First-principles data

At the ωB97X-D3(BJ) level, the TS of the ligand exchange AlH(CH₃)₂(g) + SiH₄(g) → AlH₂(CH₃)(g) + SiH₃CH₃(g) (on the singlet potential energy surface) shows an incipient Si–C bond distance of 2.24 angstrom and a Mayer bond order of the forming Si-C bond of 0.55. At the optB86b-vdW on r²SCAN geometries level, vacancy-mediated migration of Os in molybdenum hemicarbide [Pbcn, #60] (on the Mo site, paired with a V_Mo, axes a < c < b, rich limits from the pure elements or spontaneous vacancy formation, competing phases ignored) (remark: the same calculation in r2SCAN missed its lab check; diffusion in real samples may be far faster) shows a Mo-rich activation energy for diffusion via equilibrium vacancies of 5.19 eV and a C-rich activation energy for diffusion via equilibrium vacancies of 4.91 eV. At the PBE0-D3(BJ)//ωB97X-D3(BJ) level, the gas-phase dissociation MoCl4(thf)2 → MoCl3(thf)2 + Cl (thf: tetrahydrofuran) (remark: not checked against measurements) shows a D_0 of 2.98 eV. According to r²SCAN with HSE06 band edges, Mo at an interstitial site in silicon carbodiimide nitride [Aea2, #41] (μ_Mo = -1.71 eV referenced to elemental Mo) (remark: a lower state may be missing; the host itself is unstable; the chemical potentials are unsure; not checked against measurements) has a formation energy at the VBM for charge state +1 of 2.40 eV, a formation energy at the VBM for charge state 0 of 4.54 eV, a formation energy at the VBM for charge state -1 of 8.28 eV, a formation energy at the VBM for charge state -2 of 13.28 eV and a defect formation energy at mid-gap of 4.54 eV.